Computed values

According to r²SCAN+U+rVV10, BrClMn (P2₁2₁2) has a density of 3.86 g/cm³ and an energy above competing phases of 34 meV/atom.